Q: What does DFT-PBE give for GeSiC2 (P3m1, No. 156) ((11-20)-plane biaxial strain: +3.6%)?
A: The energy relative to the unstrained cell is 41.97 meV/atom and the mean in-plane stress, positive in tension is 15.29 GPa.

Task: estimate the MACE-MPA-0 (machine-learned potential) result for TiHfCN (P4/mmm, No. 123) (+2.25% biaxial (001) strain at constant perpendicular cell length).
Answer: energy relative to the unstrained cell 23.01 meV/atom and mean in-plane stress, positive in tension 14.03 GPa

Q: What does DFT-PBE give for B20 RuSi ((001)-plane biaxial strain: -0.75%)?
A: The energy relative to the unstrained cell is 1.435 meV/atom and the mean in-plane stress, positive in tension is -2.079 GPa.

Q: What does DFT-PBEsol give for valentinite (Sb2O3) (+4.5% biaxial (001) strain at constant perpendicular cell length) (remark: doubtful)?
A: The energy relative to the unstrained cell is 13.13 meV/atom.

Q: What does DFT-PBE give for Mg2AuIn (Pmm2, No. 25) ((010)-plane biaxial strain: -2%) (remark: doubtful)?
A: The energy relative to the unstrained cell is 4.092 meV/atom.

Task: estimate the DFT-PBE result for ZnIn6GeN8 (P3m1, No. 156) (under +2.25% shear between [1-100] and [0001]).
Answer: energy relative to the unstrained cell 1.215 meV/atom and shear stress 1.155 GPa

Q: What does SevenNet-l3i5 (machine-learned potential) give for Mg2AuCu3 (R-3m, No. 166) (+1.5% biaxial (0001) strain at constant perpendicular cell length)?
A: The energy relative to the unstrained cell is 4.539 meV/atom and the mean in-plane stress, positive in tension is 2.990 GPa.

Q: What does PBEsol+D3 give for MgZnO2 (P3m1, No. 156) ((0001)-plane biaxial strain: -1%)?
A: The energy relative to the unstrained cell is 0.853 meV/atom and the mean in-plane stress, positive in tension is -1.277 GPa.

Task: estimate the PET-OMAD-S (machine-learned potential) result for Au2InSnSb2 (R3m, No. 160) (-0.75% uniaxial deformation along [0001]).
Answer: energy relative to the unstrained cell 0.591 meV/atom and uniaxial stress, positive in tension -0.157 GPa

Task: estimate the PET-MAD-S 1.6 (machine-learned potential) result for Cu3TaSe2S2 (Cmm2, No. 35) (+2% biaxial (001) strain at constant perpendicular cell length).
Answer: energy relative to the unstrained cell 5.139 meV/atom and mean in-plane stress, positive in tension 1.818 GPa

Q: What does DFT-PBEsol give for anatase-type ZrO2 ((110)-plane biaxial strain: -1%)?
A: The energy relative to the unstrained cell is 1.647 meV/atom and the mean in-plane stress, positive in tension is -1.697 GPa.

Q: What does DFT-PBE give for beta-PtO2 (Pnnm) (-2.4% biaxial strain in the (001) plane)?
A: The energy relative to the unstrained cell is 15.55 meV/atom and the mean in-plane stress, positive in tension is -9.358 GPa.